Nb$_3$Au$_2$ (space group I4/mmm, no. 139), substitutional Li impurity at the Au site, 1 in 10 by BLYP (remark: doubtful: it includes the strain energy of another functional's geometry) -> substitutional energy -0.06 eV
MoPt$_5$ (space group Cmmm, no. 65), (010) surface, 11.8 Å film by mBEEF (remark: doubtful: it includes the strain energy of another functional's geometry) -> specific surface energy 1.69 J/m^2
Fr$_2$MgF$_4$ (space group I4/mmm, no. 139) by r²SCAN -> directional harmonic mean hole mass ⟨1/m$_h$*⟩⁻¹ 1.876 m_e
Mg$_3$Y$_3$PtCuAl (space group P3, no. 143), neutral native Pt interstitial, 27-atom cell by OFR2 -> electronic density of states near the Fermi level (within about 0.4 eV) 0.650 states/eV per atom
D022 NbPd3 (space group I4/mmm), Cd substituting for Pd (site 1 of 2), 1 in 27 by r²SCAN -> substitutional energy 0.78 eV
HfNbCN (space group P4mm, no. 99) by MACE-MPA-0 (machine-learned potential) -> second-order elastic constant C$_{11}$ 523.4 GPa, second-order elastic constant C$_{12}$ 243.4 GPa, second-order elastic constant C$_{13}$ 145.7 GPa, second-order elastic constant C$_{33}$ 537.0 GPa, second-order elastic constant C$_{44}$ -56.62 GPa
NbCo (space group Pnma, no. 62), (001) surface, 7.5 Å film by HISS -> calculated electronic band gap 0.00 eV
Ni$_2$InTe (space group Pbcm, no. 57), neutral Te monovacancy, 32-atom cell, from the pure elements by r²SCAN -> energy of formation 2.39 eV
SrMgPd$_2$ (space group R$\bar{3}$m, no. 166), (11$\bar{2}$0) surface, 6.8 Å film by HSE03 -> calculated electronic band gap 0.00 eV
Tl2Pd3Se4 (space group Fmmm) by LAK (remark: doubtful: it includes the strain energy of another functional's geometry) -> ΔH$_f$ -0.45 eV per atom
ordered Ga$_{0.25}$Al$_{0.75}$As (space group R3m, no. 160), neutral As monovacancy (site 8 of 8), 48-atom cell by WC (remark: doubtful: the moment doesn't fit the electron count, so bands are partly filled on this k-mesh) -> net magnetic moment of the simulation cell (spin only) 0.765 μB, max. atomic spin moment m$_s$ 0.073 μB
CoCu$_3$ (space group P$\bar{6}$m2, no. 187), (11$\bar{2}$0) surface, 6.2 Å film by PBEsol -> net magnetization 0.42 μ_B/atom
Ag3As2O8 (space group P-1) by optPBE-vdW -> electronic density of states near the Fermi level (within about 0.4 eV) 0.336 states/eV per atom
CoCuSn$_4$, slab cut parallel to the (11$\bar{2}$0) plane, about 9 Å thick ({110} on the underlying cubic axes), with Al for the outermost Sn by HSE06 (remark: doubtful) -> electronic density of states near the Fermi level (within about 0.2 eV) 0.402 states/eV per atom
Ta$_4$NbPt (space group Amm2, no. 38) by r²SCAN -> density ρ 16.09 g/cc, average nearest-neighbor distance ⟨d$_{NN}$⟩ 2.793 Å, cell parameter a 3.344 Å, b lattice parameter 4.615 Å, cell length c 13.53 Å, Nb–neighbour distance averaged over the 8 closest atoms 2.825 Å
CaTiNbIr$_2$ (space group I$\bar{4}$m2, no. 119), substitutional Ba impurity at the Ca site, 1 in 5 by r2SCAN+SOC -> electronic density of states near the Fermi level (within about 0.4 eV) 0.607 states/eV per atom